DFT results

| crystal | space group | system | method | remark | result |
|---|---|---|---|---|---|
| W2S3Te | P3m1 | neutral S_{Te} (site 2 of 2), 36-site supercell | LDA | - | calculated ε(lowest unoccupied) − ε(highest occupied) 0.030 eV |
| Ba8Au2P | C2/m | (010) surface, 9.9 Å film | PBEsol | - | work function Φ 2.21 eV |
| HgCd3S3Se(010) surface | Cm | film thickness 6.3 Å | LDA | doubtful: it includes the strain energy of another functional's geometry | surface energy σ 0.50 J/m2 |
| Co2SrGeN | Cmcm | neutral Co_{Ge}, 30-site supercell | r²SCAN | doubtful: the cells may be in different spin or electronic states, so their differences needn't come from the stated change | DOS within ~0.4 eV of EF 0.451 states/eV per atom; DOS spin polarization near EF 7.57 %; total spin moment ms of the cell 3.135 μ_B; highest spin magnetic moment among all atomic sites 2.129 μ_B |
| B2 ZnSc | Pm-3m | - | PBEsol | - | DOS within ~0.2 eV of EF 0.960 states/eV per atom; ⟨vF⟩ 3.355 10⁵ m/s |
| Ti5Se4 | I4/m | Ni_{Ti} (12-fold site), on 1 of 15 sublattice sites | vdW-DF-C09 | doubtful: it includes the strain energy of another functional's geometry | energy of substitution 0.95 eV |
| InPt2Sc2(101) surface | P4/mbm | film thickness 12.1 Å | PBEsol | doubtful | DOS within ~0.2 eV of EF 0.694 states/eV per atom |
| Tl5Br4I(110) surface | C2/m | film thickness 8.9 Å | mBEEF | doubtful: it includes the strain energy of another functional's geometry | surface energy σ 0.17 J/m2 |
| TaPt2Si3 | - | (010) film, about 9 Å thick (on the ordered crystal's own axes), with V for the outermost Ta | HSE06 | - | work function Φ 4.22 eV |
| AgLaO(100) surface | P4/nmm | film thickness 8.0 Å | r²SCAN | - | EA 2.36 eV |
| HfZr3O8 | Pm | - | r²SCAN | - | formation energy from the elements -3.74 eV atom⁻¹ |
| Al2GaInN4 | I-4 | - | WC | - | calculated largest gap near EF 2.204 eV; calculated ε(lowest unoccupied) − ε(highest occupied) 2.204 eV |
| Al6InScN8 | P3m1 | - | r²SCAN | - | a 3.199 Å; lattice constant c 20.74 Å |
| V5InC2 | Immm | - | MACE-MPA-0 (machine-learned potential) | - | average volume per atom 12.1 Å3/atom |
| Ta2Cu3Tl3S8 | P1 | Cd_{Cu} (site 2 of 2), on 1 of 6 sublattice sites | PBEsol | - | total spin moment ms of the cell 0.997 μ_B; highest spin magnetic moment among all atomic sites 0.095 μ_B |
| pyrochlore Sn2Lu2O7 | - | - | HSE03 | - | calculated band gap Eg 4.12 eV |
| SrLa2InN | P4/mmm | neutral Sr vacancy, 30-atom cell, from the pure elements | PBEsol | - | E_f 1.97 eV |
| SnNi3(10-10) surface | P63/mmc | film thickness 13.6 Å | r²SCAN | - | mean NN distance 2.499 Å; film thickness (nucleus to nucleus) 12.18 Å; minimum atomic pair distance r_min 2.382 Å |
| Fr3TeSe | P3 | neutral V_{Te} (site 2 of 2), 30-site supercell, all Δμ = 0 relative to the elemental phases | r²SCAN | doubtful | E_f 3.33 eV |
| Al5AgW2Ti | Fmm2 | - | PBEsol+DMFT | - | largest screened d-shell local moment in the paramagnetic phase 0.234 μ_B; largest equal-time local magnetic moment of any d shell 1.646 μ_B; m*/m_band 1.063 |
| Ni2Fe2Mn | R-3m | - | r²SCAN | - | net spin moment 2.23 μ_B/atom |
| Al6P5As | C2 | - | HSE06 | - | formation energy from the elements -0.72 eV atom⁻¹ |
| Bi8Rh3Y4 | P-4m2 | neutral Rh_{Bi} (site 3 of 4), 30-site supercell | r²SCAN+SOC | - | DOS within ~0.4 eV of EF 0.693 states/eV per atom |
| NaAsS2 | Cc | P_{S} (4-fold site), on 1 of 16 sublattice sites | SCAN | - | total spin moment ms of the cell 1 μ_B; highest spin magnetic moment among all atomic sites 0.273 μ_B |